{"compound": "C-substituted InAs (F-43m, 3.7% C occupancy on the As site, 6.6×10²⁰ cm⁻³)", "system": "without spin-orbit coupling, r2SCAN+rVV10 cell size and shape kept as before doping, periodically spaced neutral dopants", "method": "HSE06 on r²SCAN geometries", "remark": "not checked against measurements", "shift of the valence band edge on doping (aligned at the host's cores) [eV]": 0.054, "spectral weight kept by the valence band edge [%]": 98, "share of the valence band edge on C [%]": 2.1, "shift of the conduction band edge on doping (aligned at the host's cores) [eV]": -0.081, "spectral weight kept by the conduction band edge [%]": 96, "share of the conduction band edge on C [%]": 3.0}
{"compound": "atomic H adsorbed on GaN(0001), with NH2 on three in four of the top Ga atoms and NH3 on the rest", "system": "coverage 0.95 per nm²", "method": "r²SCAN+rVV10", "remark": "a self-trapped state could be lower; the gap nearly closes, so it's sensitive to the cell and method; the slab has an unscreened polarization field", "nonlocal dispersion term of the adsorption energy [eV]": -0.08, "zero-point energy change on adsorption [eV]": 0.33, "highest harmonic wavenumber of the adsorbate [cm-1]": 2766}
{"compound": "indium nitride InN", "space_group": "No. 186", "system": "IDB* inversion domain boundary on (101̄0), 3% tensile strain normal to the plane, including the work done against the constant normal stress", "method": "HSE06 on r²SCAN geometries", "remark": "not checked against measurements", "fault energy [mJ/m²]": 157}
{"compound": "layer of atomic F on the Al/Sc-terminated Al3Sc(111) surface", "system": "F coverage of 4.6 atoms/nm²", "method": "RPBE on rescaled rev-vdW-DF2 geometries", "remark": "the same calculation in rev-vdW-DF2 missed its lab check on pure metals", "mean adsorption energy per F atom (F taken from gaseous HF minus ½ H2, negative if exothermic) [eV]": -1.49}
{"compound": "InGaZnO₄ (amorphous, low density, 4.75 g/cm³)", "system": "O atom (bonded to 1 Ga and 2 Zn; 3.87 Å from the defect) at interstitial H (charge -1; as H on metal; nearest metals Ga at 1.6 Å, Ga at 2.0 Å, Ga at 2.8 Å, Zn at 3.3 Å and In at 3.4 Å)", "method": "HSE06 on r²SCAN geometries", "remark": "such values missed their lab check; a learned potential made the glass; usually not the lowest form at this charge", "quadrupole coupling C_Q of ¹⁷O [MHz]": 5.39}
{"compound": "indium zinc oxide (amorphous, 1 In per 3 Zn)", "system": "O atom (bonded to 1 In and 3 Zn; 3.79 Å from the defect) at interstitial H (charge -1; as H on metal; nearest metals Zn at 1.6 Å, Zn at 1.8 Å, Zn at 1.8 Å, Zn at 2.5 Å and Zn at 3.3 Å)", "method": "HSE06 on r²SCAN geometries", "remark": "such values missed their lab check; a learned potential made the glass; usually not the lowest form at this charge", "quadrupole coupling C_Q of ¹⁷O [MHz]": -2.27}
{"compound": "α-cristobalite SiO₂(101) with 4.9 Q³ silanols/nm²", "system": "O atom (in C2H8HfInO3; bonded to H, Hf and In) of the adsorbed product of the step Hf-O-H* + InMe3 → Hf-O-InMe2* + CH4 (earlier: HfCl4 binds at O-H and loses Cl as HCl, then H2O replaces the grafted group's Cl with OH, releasing HCl (three times)), surface coverage 0.61 nm⁻²", "method": "HSE06 ΔSCF on r²SCAN+rVV10 geometries", "remark": "its lab check passed, but had no case like this; the product may have lower forms", "core-level O 1s binding energy (from the vacuum level of the adsorbate-free surface, calibrated to one measured line) [eV]": 538.10, "core-level O 1s binding-energy shift (relative to the substrate's own line) [eV]": 0.14}
{"compound": "bare Ru(0001)", "system": "intact adsorbed HfF4, coverage 0.99 per nm²", "method": "r²SCAN on r²SCAN+rVV10 geometries", "work function with the adsorbate [eV]": 5.45}